Simulation summary

- W_Ga with added H near the a-HfO2/a-InGaZnO4 interface, 2.8 Å deep in a-InGaZnO4, measured from interface 1: r²SCAN (remark: one site in one model; includes a wider rearrangement of the stack; an unsure charge correction; its depth differs with its charge; not checked against measurements) E_B, positive when bound, relative to interstitial H 5.8 Å deep in amorphous InGaZnO4, E_F = E_VBM of amorphous InGaZnO4 -0.36 eV, E_b (positive if bound) vs. interstitial H 5.8 Å into amorphous InGaZnO4, E_F at mid-gap of amorphous InGaZnO4 -0.36 eV, H dissociation energy to interstitial H 5.8 Å into a-InGaZnO4, E_F at the CBM of a-InGaZnO4 -0.36 eV